Relaxed structures from a DFT study of Re on Al's site in Ga7AlAs8 (F-43m)

They can include metastable forms and reference structures, such as a clean host or a free molecule. Learned potentials proposed many of the starting structures, and made any amorphous part.

A periodic cell (Al3As32Ga28Re, net moment 2 μB), relaxed in HSE06:
64
Lattice="0 11.3396 0 -11.3396 0 0 0 0 11.3396" pbc="T T T"
Ga -8.502 2.832 0.005
Al -0.005 5.672 0
As -7.077 1.424 1.427
As -1.416 1.415 1.412
As -9.92 4.254 1.418
As -4.245 4.259 1.413
As -7.084 7.083 1.419
As -1.402 7.099 1.404
As -9.916 9.923 1.412
As -4.241 9.931 1.404
Ga -8.501 -0.001 2.837
Ga -2.833 0.003 2.833
Ga -11.337 2.83 2.833
Ga -5.649 2.852 2.847
Ga -2.806 5.672 2.812
Ga -11.328 8.504 2.831
Ga -5.67 8.523 2.811
Ga -8.489 5.666 2.851
As -9.935 1.4 4.248
As -1.414 4.252 4.248
As -4.212 7.115 4.218
As -1.403 9.93 4.237
As -4.254 1.415 4.255
As -7.066 4.265 4.338
As -9.919 7.081 4.256
As -7.084 9.916 4.251
Re -5.634 5.719 5.616
Ga -8.521 2.812 5.672
Ga -2.854 2.855 5.667
Ga -11.336 5.664 5.671
Ga -8.488 8.484 5.67
Ga -2.807 8.52 5.662
Ga -5.674 11.338 5.669
Al -0.005 11.336 5.662
As -7.092 1.411 7.089
As -1.421 1.425 7.079
As -9.917 4.248 7.087
As -4.339 4.281 7.055
As -7.066 6.994 7.071
As -1.414 7.087 7.084
As -9.921 9.917 7.08
As -4.245 9.921 7.076
Ga -2.832 0.003 8.501
Ga -11.337 2.835 8.499
Ga -5.681 2.821 8.514
Ga -8.522 5.663 8.525
Ga -2.853 5.669 8.48
Ga -11.337 8.501 8.506
Ga -5.65 8.489 8.482
Ga -8.501 11.329 8.502
As -9.916 1.417 9.916
As -4.248 1.41 9.925
As -7.092 4.247 9.925
As -1.421 4.256 9.909
As -9.936 7.087 9.936
As -4.255 7.082 9.919
As -7.077 9.908 9.912
As -1.416 9.923 9.92
Ga -11.334 0.001 11.334
Ga -2.832 2.834 11.333
Ga -5.673 5.666 11.336
Ga -8.502 8.498 11.336
Ga -2.833 8.502 11.331
Al -5.663 11.338 11.337

A periodic cell (Al3As32Ga28Re), relaxed in HSE06:
64
Lattice="0 11.3396 0 -11.3396 0 0 0 0 11.3396" pbc="T T T"
Al -0.001 5.673 0
Ga -2.828 8.508 0
Al -5.663 11.335 -0.001
Ga 0 11.336 -0.001
As -7.083 1.419 1.41
As -1.414 1.419 1.413
As -9.917 4.252 1.409
As -4.245 4.252 1.41
As -7.084 7.091 1.41
As -1.416 7.087 1.415
As -9.917 9.922 1.414
As -4.249 9.919 1.415
Ga -8.5 0.005 2.829
Ga -11.332 2.836 2.829
Ga -5.656 2.835 2.832
Ga -8.501 5.68 2.832
Ga -2.834 5.666 2.834
Ga -5.67 8.501 2.834
Ga -0.001 8.508 2.827
Ga -2.828 11.335 2.827
As -9.921 1.415 4.25
As -4.245 1.409 4.245
As -1.41 4.251 4.245
As -9.926 7.09 4.245
As -7.084 9.926 4.244
As -1.416 9.919 4.248
As -7.06 4.276 4.28
As -4.289 7.047 4.289
Ga -8.508 2.828 5.673
Ga -2.833 2.835 5.655
Re -5.679 5.655 5.678
Ga 0.001 5.671 5.664
Ga -8.501 8.504 5.655
Ga -2.835 8.501 5.669
Ga -5.665 11.337 5.664
Al -0.001 11.335 5.662
As -7.083 1.411 7.082
As -1.411 1.419 7.083
As -9.924 4.254 7.082
As -4.281 4.277 7.059
As -7.059 7.054 7.058
As -1.41 7.09 7.084
As -9.917 9.925 7.083
As -4.245 9.925 7.083
Ga -8.502 0.004 8.502
Ga -2.83 0.004 8.499
Ga -11.331 2.834 8.501
Ga -5.674 2.828 8.508
Ga -8.508 5.662 8.507
Ga -2.833 5.68 8.5
Ga -11.332 8.505 8.5
Ga -5.656 8.503 8.499
As -9.924 1.412 9.923
As -4.25 1.415 9.92
As -7.083 4.253 9.925
As -1.411 4.252 9.916
As -9.921 7.085 9.921
As -4.246 7.09 9.925
As -7.083 9.924 9.916
As -1.414 9.922 9.916
Ga -8.502 2.833 11.331
Ga -2.83 2.836 11.332
Ga -5.665 5.671 11.338
Ga -8.5 8.505 11.331

A periodic cell (Al3As32Ga28Re, charge +1, net moment 3 μB), relaxed in HSE06:
64
Lattice="0 11.3396 0 -11.3396 0 0 0 0 11.3396" pbc="T T T"
Ga -8.506 2.83 0.002
Al -0.002 5.673 0.001
Al -5.662 11.334 0.002
As -7.083 1.424 1.423
As -1.411 1.419 1.411
As -9.913 4.253 1.424
As -4.245 4.26 1.409
As -7.076 7.091 1.409
As -1.405 7.101 1.405
As -9.916 9.925 1.411
As -4.235 9.929 1.404
Ga -8.505 0.003 2.832
Ga -2.827 0.006 2.826
Ga -11.333 2.831 2.833
Ga -5.635 2.839 2.83
Ga -8.496 5.701 2.83
Ga -2.803 5.663 2.802
Ga -11.33 8.509 2.826
Ga -5.673 8.533 2.803
As -9.931 1.404 4.249
As -1.409 4.26 4.244
As -4.232 7.104 4.229
As -7.077 9.926 4.245
As -1.406 9.929 4.234
As -4.255 1.411 4.255
As -7.082 4.253 4.317
As -9.926 7.081 4.255
Ga -2.831 2.84 5.635
Re -5.643 5.692 5.641
Ga -8.496 8.504 5.636
Ga -5.673 0 5.673
Ga -8.533 2.803 5.693
Ga -11.335 5.663 5.673
Ga -2.805 8.531 5.671
Al -0.003 11.334 5.661
As -7.091 1.407 7.09
As -1.424 1.424 7.082
As -9.928 4.245 7.09
As -4.321 4.253 7.083
As -7.082 7.014 7.082
As -1.41 7.091 7.075
As -9.913 9.912 7.081
As -4.245 9.926 7.076
Ga -2.832 0.003 8.504
Ga -5.694 2.802 8.534
Ga -0.004 2.831 8.505
Ga -8.534 5.642 8.533
Ga -2.831 5.7 8.496
Ga -11.333 8.502 8.504
Ga -5.636 8.505 8.496
Ga -8.505 11.331 8.505
As -9.92 1.416 9.918
As -4.249 1.404 9.931
As -7.092 4.245 9.928
As -1.425 4.253 9.912
As -9.932 7.087 9.931
As -4.255 7.081 9.925
As -7.082 9.911 9.913
As -1.411 9.924 9.915
Ga -11.335 0.001 11.334
Ga -2.833 2.83 11.333
Ga -5.674 5.662 11.334
Ga -8.505 8.503 11.333
Ga -2.826 8.509 11.329

A periodic cell (Al3As32Ga28Re, charge +1, net moment 1 μB), relaxed in HSE06 with forces of up to 0.12 eV/Å left:
64
Lattice="0 11.3396 0 -11.3396 0 0 0 0 11.3396" pbc="T T T"
Al -0.008 5.677 0.009
Al -5.658 11.328 0.009
As -7.083 1.422 1.408
As -1.411 1.412 1.413
As -9.914 4.253 1.408
As -4.245 4.251 1.401
As -7.085 7.091 1.401
As -1.426 7.094 1.426
As -9.923 9.925 1.413
As -4.242 9.909 1.427
Ga -8.501 0.007 2.822
Ga -2.83 0.001 2.829
Ga -11.329 2.834 2.822
Ga -5.637 2.825 2.816
Ga -2.831 5.649 2.831
Ga -8.51 5.698 2.816
Ga -11.335 8.506 2.829
Ga -5.687 8.504 2.831
As -9.919 1.417 4.246
As -1.4 4.254 4.243
As -7.082 9.936 4.243
As -1.427 9.909 4.242
As -4.255 1.409 4.252
As -7.05 4.286 4.256
As -4.308 7.028 4.296
As -9.926 7.081 4.252
Ga -2.816 2.825 5.624
Ga -8.511 8.52 5.624
Ga -5.671 0 5.673
Ga -8.512 2.824 5.688
Re -5.689 5.647 5.686
Ga -11.335 5.665 5.673
Ga -2.829 8.507 5.694
Al -0.004 11.332 5.66
As -7.082 1.416 7.088
As -1.415 1.425 7.083
As -9.919 4.253 7.088
As -4.277 4.277 7.054
As -7.059 7.059 7.054
As -1.405 7.087 7.086
As -9.911 9.921 7.083
As -4.249 9.931 7.086
Ga -8.501 0 8.504
Ga -2.826 0.005 8.501
Ga -11.336 2.834 8.504
Ga -5.677 2.818 8.519
Ga -8.518 5.659 8.518
Ga -2.823 5.694 8.508
Ga -11.33 8.509 8.501
Ga -5.642 8.513 8.508
As -9.919 1.416 9.915
As -4.246 1.408 9.928
As -7.085 4.251 9.918
As -1.412 4.254 9.917
As -9.928 7.09 9.928
As -4.251 7.085 9.926
As -7.082 9.924 9.917
As -1.411 9.925 9.918
Ga -11.334 0.002 11.332
Ga -8.504 2.832 11.33
Ga -2.823 2.831 11.331
Ga -5.671 5.665 11.334
Ga -8.505 8.512 11.331
Ga -2.826 8.51 11.335

A periodic cell (Al3As32Ga28Re, charge +2, net moment 2 μB), relaxed in DD-RSH-CAM:
64
Lattice="0 11.3396 0 -11.3396 0 0 0 0 11.3396" pbc="T T T"
Al 0 5.677 -0.001
Ga -2.822 8.514 0.002
Al -5.66 11.335 -0.001
As -7.083 1.416 1.408
As -1.412 1.415 1.412
As -9.922 4.253 1.409
As -4.247 4.253 1.396
As -7.083 7.089 1.396
As -1.422 7.084 1.421
As -9.921 9.924 1.412
As -4.252 9.915 1.42
Ga -8.507 0.008 2.821
Ga -11.33 2.828 2.821
Ga -5.616 2.812 2.803
Ga -2.814 5.622 2.813
Ga -8.522 5.718 2.803
Ga -5.713 8.521 2.813
Ga -0.003 8.514 2.822
Ga -2.822 11.333 2.822
As -9.921 1.415 4.249
As -4.248 1.401 4.247
As -1.396 4.253 4.246
As -9.934 7.087 4.246
As -7.083 9.94 4.245
As -7.061 4.273 4.256
As -4.322 7.012 4.323
As -1.421 9.915 4.251
Ga -2.804 2.813 5.614
Ga -8.523 8.531 5.614
Ga -5.668 0.002 5.667
Ga -8.522 2.812 5.701
Re -5.699 5.637 5.696
Ga -11.333 5.668 5.667
Ga -2.813 8.522 5.714
Al 0 11.335 5.659
As -7.084 1.404 7.084
As -1.41 1.416 7.082
As -9.931 4.25 7.084
As -4.259 4.276 7.058
As -7.06 7.078 7.059
As -1.396 7.089 7.083
As -9.919 9.925 7.082
As -4.247 9.94 7.083
Ga -8.507 0.001 8.507
Ga -2.822 0.008 8.507
Ga -11.336 2.829 8.507
Ga -5.701 2.813 8.521
Ga -8.523 5.633 8.522
Ga -2.804 5.719 8.521
Ga -11.329 8.515 8.507
Ga -5.615 8.531 8.523
As -9.923 1.413 9.922
As -4.25 1.416 9.92
As -7.084 4.251 9.931
As -1.411 4.253 9.92
As -9.92 7.086 9.919
As -4.247 7.087 9.934
As -7.083 9.925 9.919
As -1.412 9.924 9.92
Ga -11.338 -0.001 11.337
Ga -8.508 2.829 11.335
Ga -2.822 2.828 11.329
Ga -5.668 5.668 11.333
Ga -8.508 8.515 11.329

A periodic cell (Al3As32Ga28Re, charge -1, net moment 1 μB), relaxed in DD-RSH-CAM with forces of up to 0.17 eV/Å left:
64
Lattice="0 11.3396 0 -11.3396 0 0 0 0 11.3396" pbc="T T T"
Al 0 5.672 -0.001
Al -5.664 11.337 -0.001
As -7.076 1.419 1.414
As -1.417 1.42 1.416
As -4.255 4.25 1.423
As -9.917 4.259 1.414
As -7.086 7.081 1.423
As -1.401 7.09 1.4
As -9.916 9.919 1.416
As -4.246 9.934 1.4
Ga -2.836 0.002 2.835
Ga -11.338 2.838 2.837
Ga -2.82 5.677 2.82
Ga -11.333 8.5 2.835
Ga -5.659 8.516 2.82
Ga -8.498 11.338 2.837
Ga -5.689 2.86 2.867
Ga -8.476 5.647 2.867
As -9.935 1.401 4.247
As -4.217 7.118 4.215
As -1.401 9.934 4.245
As -4.252 1.42 4.252
As -1.424 4.249 4.254
As -9.915 7.085 4.252
As -7.087 9.912 4.254
As -7.042 4.294 4.361
Re -5.607 5.727 5.606
Ga -8.507 2.829 5.656
Ga -2.868 2.86 5.689
Ga -11.338 5.667 5.669
Ga -8.475 8.468 5.689
Ga -2.821 8.515 5.657
Ga -5.67 11.337 5.669
Al 0.001 11.337 5.662
As -4.363 4.293 7.042
As -7.042 6.971 7.041
As -7.085 1.421 7.085
As -1.414 1.418 7.075
As -9.915 4.251 7.085
As -1.424 7.082 7.085
As -9.918 9.922 7.075
As -4.254 9.912 7.086
Ga -11.336 2.838 8.496
Ga -5.657 2.828 8.507
Ga -2.867 5.647 8.475
Ga -8.508 5.679 8.508
Ga -11.337 8.498 8.497
Ga -5.69 8.468 8.474
Ga -8.497 11.338 8.496
Ga -2.838 11.338 8.497
As -9.921 1.414 9.919
As -4.248 1.4 9.935
As -7.085 4.251 9.914
As -1.415 4.26 9.916
As -9.936 7.087 9.936
As -4.252 7.085 9.914
As -7.075 9.921 9.917
As -1.417 9.919 9.914
Ga -8.497 2.838 11.335
Ga -2.837 2.838 11.337
Ga -5.669 5.667 11.336
Ga -8.498 8.498 11.337
Ga -2.835 8.5 11.332
Ga 0.001 11.336 11.338

A periodic cell (Al3As32Ga28Re, charge -2), relaxed in DD-RSH-CAM:
64
Lattice="0 11.3396 0 -11.3396 0 0 0 0 11.3396" pbc="T T T"
Ga -8.499 2.836 0.007
Ga -2.841 2.83 0.005
Ga -8.505 8.495 0.005
Ga -2.842 8.493 0.003
As -7.075 1.411 1.419
As -1.422 1.411 1.422
As -4.267 4.236 1.425
As -9.924 4.261 1.419
As -7.099 7.068 1.425
As -1.397 7.079 1.396
As -9.925 9.914 1.422
As -4.257 9.939 1.396
Ga -0.006 2.831 2.841
Ga -2.81 5.646 2.809
Ga -5.689 8.525 2.809
Ga -0.003 8.493 2.842
Ga -8.505 11.33 2.84
Ga -2.842 11.332 2.842
Ga -5.717 2.872 2.896
Ga -8.464 5.619 2.896
As -4.129 7.207 4.125
As -9.93 1.406 4.244
As -4.252 1.418 4.252
As -1.427 4.236 4.267
As -9.917 7.084 4.251
As -7.1 9.909 4.267
As -1.397 9.939 4.257
As -6.996 4.339 4.421
Re -5.512 5.824 5.513
Ga -8.489 2.847 5.639
Al -11.331 0.005 5.66
Ga -5.674 0.002 5.673
Ga -2.897 2.872 5.717
Ga -11.334 5.662 5.673
Ga -8.464 8.438 5.717
Ga -2.811 8.524 5.686
As -4.423 4.338 6.998
As -6.997 6.913 6.998
As -7.092 1.423 7.092
As -1.419 1.411 7.074
As -9.912 4.244 7.092
As -1.427 7.068 7.098
As -9.924 9.916 7.074
As -4.268 9.909 7.098
Ga -5.64 2.845 8.49
Ga -0.007 2.836 8.498
Ga -2.897 5.619 8.464
Ga -8.491 5.696 8.49
Ga -5.717 8.439 8.464
Ga -0.006 8.495 8.503
Ga -8.499 11.328 8.498
Ga -2.841 11.33 8.503
As -9.921 1.415 9.921
As -4.244 1.404 9.93
As -7.093 4.243 9.911
As -1.42 4.261 9.924
As -9.932 7.091 9.93
As -4.252 7.084 9.917
As -7.075 9.916 9.924
As -1.423 9.913 9.924
Al -5.661 0.004 11.331
Al -11.332 5.675 11.331
Ga -5.674 5.662 11.332
Ga 0 11.336 11.338

A periodic cell (Al3As32Ga28Re, charge +4), relaxed in DD-RSH-CAM with forces of up to 0.14 eV/Å left:
64
Lattice="0 11.3396 0 -11.3396 0 0 0 0 11.3396" pbc="T T T"
Ga -0.001 11.335 0
As -7.089 1.418 1.411
As -1.405 1.424 1.405
As -9.918 4.247 1.411
As -4.263 4.253 1.397
As -7.083 7.072 1.397
As -1.418 7.106 1.415
As -9.912 9.931 1.405
As -4.23 9.918 1.415
Ga -8.502 0.005 2.813
Ga -2.817 0.029 2.816
Ga -11.33 2.834 2.812
Ga -5.625 2.803 2.797
Ga -2.766 5.601 2.764
Ga -8.533 5.711 2.798
Ga -11.306 8.518 2.817
Ga -5.737 8.571 2.763
As -9.919 1.416 4.239
As -1.418 9.918 4.228
As -4.265 1.41 4.263
As -7.042 4.293 4.293
As -1.398 4.255 4.261
As -9.926 7.071 4.263
As -7.08 9.938 4.262
As -4.384 6.952 4.387
Ga -2.796 2.804 5.622
Ga -8.532 8.539 5.622
Al -11.325 0.011 5.672
Ga -5.671 0.012 5.673
Ga -8.527 2.809 5.712
Re -5.708 5.626 5.706
Ga -11.324 5.665 5.672
Ga -2.764 8.572 5.738
As -4.292 4.296 7.037
As -7.038 7.043 7.037
As -7.097 1.399 7.096
As -1.414 1.418 7.088
As -9.938 4.24 7.096
As -1.397 7.072 7.082
As -9.918 9.922 7.088
As -4.263 9.938 7.081
Ga -8.518 0.005 8.518
Ga -2.813 0.004 8.503
Ga -11.33 2.817 8.518
Ga -5.71 2.811 8.525
Ga -8.525 5.626 8.525
Ga -2.796 5.711 8.533
Ga -11.331 8.523 8.503
Ga -5.624 8.539 8.533
As -9.932 1.404 9.931
As -4.239 1.418 9.917
As -7.096 4.24 9.935
As -1.413 4.246 9.917
As -9.918 7.097 9.917
As -4.266 7.069 9.923
As -7.089 9.923 9.917
As -1.406 9.93 9.912
Al -5.671 0.012 11.325
Ga -8.517 2.819 11.33
Ga -2.812 2.834 11.33
Al -11.324 5.665 11.324
Ga -5.672 5.664 11.325
Ga -8.503 8.524 11.33
Ga -2.818 8.517 11.304

A periodic cell (Al3As32Ga28Re, charge +4), relaxed in DD-RSH-CAM with forces of up to 0.14 eV/Å left:
64
Lattice="0 11.3396 0 -11.3396 0 0 0 0 11.3396" pbc="T T T"
Ga 0 11.336 -0.001
As -7.083 1.415 1.417
As -1.413 1.416 1.413
As -4.253 4.246 1.401
As -9.92 4.252 1.417
As -7.09 7.082 1.401
As -1.425 7.095 1.423
As -9.92 9.922 1.413
As -4.241 9.911 1.423
Ga -8.502 0.009 2.818
Ga -2.824 0.013 2.824
Ga -11.327 2.834 2.818
Ga -5.625 2.812 2.808
Ga -2.795 5.623 2.793
Ga -8.524 5.711 2.808
Ga -11.323 8.511 2.824
Ga -5.713 8.541 2.793
As -9.927 1.409 4.25
As -1.425 9.911 4.241
As -4.253 1.406 4.252
As -1.402 4.247 4.252
As -7.064 4.272 4.255
As -4.323 7.013 4.324
As -9.93 7.083 4.252
As -7.089 9.934 4.252
Ga -2.807 2.812 5.624
Ga -8.523 8.528 5.624
Al -11.335 0.001 5.668
Ga -5.658 0.004 5.659
Ga -8.518 2.818 5.688
Re -5.696 5.64 5.695
Ga -11.331 5.677 5.659
Ga -2.795 8.54 5.713
As -7.093 1.402 7.092
As -1.418 1.416 7.083
As -9.934 4.242 7.092
As -4.255 4.273 7.062
As -7.063 7.08 7.062
As -1.401 7.083 7.089
As -9.92 9.918 7.083
As -4.252 9.935 7.089
Ga -8.509 0.002 8.509
Ga -2.818 0.009 8.502
Ga -11.333 2.826 8.509
Ga -5.689 2.819 8.516
Ga -8.517 5.647 8.516
Ga -2.807 5.711 8.523
Ga -11.327 8.517 8.502
Ga -5.625 8.529 8.523
As -9.927 1.409 9.927
As -4.25 1.41 9.925
As -7.094 4.242 9.933
As -1.417 4.252 9.919
As -9.925 7.086 9.925
As -4.254 7.082 9.928
As -7.083 9.919 9.919
As -1.413 9.923 9.919
Al -5.668 0.002 11.334
Ga -8.509 2.826 11.334
Ga -2.818 2.834 11.326
Al -11.334 5.668 11.334
Ga -5.659 5.677 11.331
Ga -8.502 8.518 11.326
Ga -2.825 8.511 11.321

A periodic cell (Al3As32Ga28Re, net moment 2 μB), relaxed in DD-RSH-CAM:
64
Lattice="0 11.3396 0 -11.3396 0 0 0 0 11.3396" pbc="T T T"
Ga -8.503 2.832 0.004
Al -0.005 5.671 0
As -7.075 1.423 1.425
As -1.416 1.415 1.412
As -9.921 4.257 1.416
As -4.245 4.261 1.414
As -7.083 7.083 1.419
As -1.398 7.098 1.4
As -9.915 9.923 1.412
As -4.243 9.934 1.401
Ga -2.834 0.004 2.833
Ga -11.338 2.831 2.834
Ga -5.65 2.853 2.847
Ga -2.804 5.674 2.811
Ga -11.326 8.504 2.831
Ga -5.668 8.523 2.811
Ga -8.5 11.338 2.837
Ga -8.488 5.665 2.852
As -9.938 1.397 4.25
As -1.415 4.252 4.249
As -4.209 7.115 4.217
As -1.399 9.934 4.238
As -4.255 1.416 4.255
As -7.067 4.263 4.341
As -9.918 7.081 4.256
As -7.083 9.915 4.252
Re -5.636 5.72 5.614
Ga -8.523 2.809 5.674
Ga -2.855 2.856 5.667
Ga -11.337 5.664 5.671
Ga -8.487 8.483 5.671
Ga -2.805 8.522 5.661
Ga -5.674 11.338 5.669
Al -0.005 11.336 5.662
As -7.091 1.41 7.089
As -1.419 1.424 7.077
As -9.917 4.249 7.087
As -4.341 4.283 7.053
As -7.067 6.991 7.072
As -1.415 7.086 7.083
As -9.922 9.919 7.077
As -4.244 9.921 7.075
Ga -2.832 0.002 8.5
Ga -11.336 2.835 8.499
Ga -5.681 2.821 8.515
Ga -8.524 5.662 8.528
Ga -2.855 5.668 8.48
Ga -11.338 8.501 8.505
Ga -5.651 8.489 8.481
Ga -8.502 11.329 8.502
As -9.916 1.416 9.916
As -4.251 1.407 9.928
As -7.092 4.247 9.926
As -1.418 4.258 9.911
As -9.939 7.085 9.939
As -4.255 7.082 9.918
As -7.075 9.91 9.914
As -1.416 9.923 9.919
Ga -11.334 0.001 11.334
Ga -2.832 2.835 11.333
Ga -5.673 5.667 11.336
Ga -8.501 8.497 11.337
Ga -2.834 8.502 11.33
Al -5.664 11.338 11.338

A periodic cell (Al3As32Ga28Re), relaxed in DD-RSH-CAM with forces of up to 0.13 eV/Å left:
64
Lattice="0 11.3396 0 -11.3396 0 0 0 0 11.3396" pbc="T T T"
Al -0.005 5.678 0.005
Al -5.659 11.33 0.004
As -7.075 1.416 1.406
As -1.413 1.416 1.413
As -4.245 4.25 1.409
As -9.92 4.261 1.408
As -7.086 7.09 1.409
As -1.42 7.089 1.419
As -9.919 9.924 1.412
As -4.249 9.916 1.419
Ga -8.498 0.005 2.828
Ga -2.833 0.001 2.831
Ga -11.332 2.837 2.828
Ga -5.657 2.838 2.834
Ga -8.497 5.677 2.837
Ga -2.84 5.668 2.84
Ga -11.333 8.504 2.831
Ga -5.67 8.496 2.84
As -1.41 4.251 4.246
As -7.086 9.927 4.246
As -1.42 9.916 4.246
As -9.928 1.408 4.251
As -4.252 1.413 4.252
As -7.046 4.288 4.287
As -4.297 7.041 4.295
As -9.923 7.083 4.252
Ga -8.504 2.831 5.664
Ga -2.836 2.839 5.658
Ga -11.337 5.665 5.67
Re -5.678 5.659 5.675
Ga -8.497 8.498 5.658
Ga -2.84 8.495 5.668
Ga -5.67 11.337 5.67
Al -0.005 11.33 5.657
As -4.29 4.289 7.045
As -7.045 7.048 7.045
As -7.085 1.419 7.085
As -1.407 1.416 7.074
As -9.916 4.25 7.085
As -1.41 7.089 7.084
As -9.92 9.927 7.074
As -4.245 9.927 7.085
Ga -8.501 -0.001 8.499
Ga -2.828 0.006 8.498
Ga -11.335 2.835 8.5
Ga -5.665 2.83 8.505
Ga -8.504 5.672 8.504
Ga -2.837 5.677 8.495
Ga -11.332 8.507 8.498
Ga -5.657 8.501 8.496
As -9.917 1.418 9.917
As -4.253 1.408 9.928
As -7.085 4.25 9.916
As -1.407 4.261 9.919
As -9.928 7.084 9.927
As -4.252 7.083 9.922
As -7.075 9.928 9.918
As -1.414 9.923 9.919
Ga -11.334 0.002 11.333
Ga -8.501 2.836 11.336
Ga -2.828 2.836 11.33
Ga -5.671 5.665 11.338
Ga -8.498 8.507 11.331
Ga -2.833 8.504 11.334

A periodic cell (Al3As32Ga28Re, charge +1, net moment 3 μB), relaxed in DD-RSH-CAM:
64
Lattice="0 11.3396 0 -11.3396 0 0 0 0 11.3396" pbc="T T T"
Ga -8.507 2.83 0.001
Al -0.002 5.673 0.002
Al -5.663 11.334 0.002
As -7.081 1.422 1.42
As -1.411 1.42 1.411
As -9.914 4.255 1.421
As -4.244 4.262 1.409
As -7.074 7.091 1.409
As -1.401 7.1 1.4
As -9.916 9.924 1.41
As -4.236 9.934 1.4
Ga -8.505 0.001 2.832
Ga -2.828 0.007 2.826
Ga -11.334 2.831 2.833
Ga -5.634 2.839 2.83
Ga -8.496 5.701 2.83
Ga -2.802 5.667 2.801
Ga -11.328 8.509 2.826
Ga -5.669 8.534 2.802
As -1.41 4.261 4.244
As -4.23 7.106 4.227
As -7.076 9.925 4.244
As -1.402 9.934 4.235
As -9.935 1.401 4.251
As -4.255 1.411 4.255
As -7.086 4.25 4.316
As -9.925 7.081 4.255
Ga -2.831 2.84 5.635
Re -5.644 5.69 5.643
Ga -8.496 8.504 5.635
Ga -5.673 -0.001 5.673
Ga -8.535 2.8 5.695
Ga -11.336 5.663 5.673
Ga -2.804 8.532 5.668
Al -0.003 11.334 5.662
As -7.09 1.406 7.09
As -1.421 1.422 7.08
As -9.929 4.245 7.09
As -4.32 4.25 7.086
As -7.085 7.015 7.085
As -1.411 7.091 7.074
As -9.915 9.915 7.079
As -4.244 9.925 7.074
Ga -2.833 0.001 8.504
Ga -5.695 2.799 8.536
Ga -0.003 2.83 8.506
Ga -8.537 5.641 8.536
Ga -2.831 5.701 8.496
Ga -11.334 8.502 8.503
Ga -5.635 8.505 8.496
Ga -8.505 11.332 8.505
As -9.92 1.415 9.919
As -4.251 1.4 9.934
As -7.091 4.245 9.928
As -1.422 4.255 9.914
As -9.935 7.085 9.935
As -4.256 7.081 9.925
As -7.08 9.914 9.915
As -1.41 9.924 9.914
Ga -11.336 0 11.335
Ga -2.833 2.831 11.334
Ga -5.673 5.662 11.335
Ga -8.504 8.502 11.334
Ga -2.826 8.509 11.327

A periodic cell (Al3As32Ga28Re, charge +1, net moment 1 μB), relaxed in DD-RSH-CAM with forces of up to 0.10 eV/Å left:
64
Lattice="0 11.3396 0 -11.3396 0 0 0 0 11.3396" pbc="T T T"
Al -0.008 5.678 0.009
Al -5.658 11.327 0.009
As -7.081 1.419 1.404
As -1.411 1.413 1.413
As -9.917 4.255 1.404
As -4.244 4.252 1.402
As -7.084 7.092 1.402
As -1.423 7.092 1.423
As -9.923 9.925 1.413
As -4.244 9.913 1.423
Ga -8.501 0.007 2.822
Ga -2.83 0.002 2.829
Ga -11.329 2.834 2.822
Ga -5.637 2.825 2.815
Ga -8.51 5.698 2.815
Ga -2.832 5.652 2.832
Ga -11.334 8.506 2.829
Ga -5.684 8.504 2.832
As -9.923 1.413 4.248
As -1.4 4.255 4.243
As -7.081 9.936 4.243
As -1.424 9.912 4.244
As -4.255 1.41 4.253
As -7.048 4.288 4.257
As -4.313 7.023 4.3
As -9.926 7.08 4.253
Ga -2.816 2.826 5.625
Ga -8.51 8.52 5.625
Ga -5.671 0 5.673
Ga -8.512 2.824 5.686
Re -5.691 5.645 5.688
Ga -11.335 5.664 5.673
Ga -2.831 8.505 5.691
Al -0.005 11.331 5.659
As -7.082 1.417 7.088
As -1.411 1.421 7.08
As -9.919 4.253 7.088
As -4.279 4.278 7.053
As -7.058 7.057 7.053
As -1.405 7.088 7.085
As -9.915 9.925 7.08
As -4.248 9.931 7.085
Ga -8.501 0 8.504
Ga -2.826 0.005 8.501
Ga -11.335 2.834 8.504
Ga -5.676 2.817 8.519
Ga -8.519 5.66 8.519
Ga -2.822 5.694 8.508
Ga -11.331 8.509 8.501
Ga -5.642 8.514 8.508
As -9.92 1.416 9.915
As -4.248 1.404 9.932
As -7.085 4.251 9.917
As -1.408 4.257 9.92
As -9.932 7.088 9.932
As -4.252 7.084 9.925
As -7.079 9.928 9.92
As -1.411 9.925 9.918
Ga -11.334 0.002 11.333
Ga -8.504 2.832 11.329
Ga -2.823 2.831 11.332
Ga -5.671 5.665 11.334
Ga -8.504 8.512 11.332
Ga -2.826 8.51 11.334
